| formula | symmetry | system | method | EA [eV] |
|---|---|---|---|---|
| Cu2MgSiTe3S | Cm | (11-1) surface, ending in Te over Si, from the bulk band edges | r2SCAN+rVV10 | 4.12 |
| (010)-oriented ZnSiAsP surface | Cc | outermost layer ZnAs, subsurface SiP, from the bulk band edges | HSE06 hybrid DFT | 3.81 |
| (110)-oriented BaMn₂Si₂O₇ surface | C2/c | outermost layer O, subsurface O and O, from the bulk band edges | r2SCAN+U | 2.25 |
| Ge5Si11 | Cm | (001) surface, ending in Ge over Ge and Ge, from the bulk band edges | HSE06 hybrid DFT | 3.69 |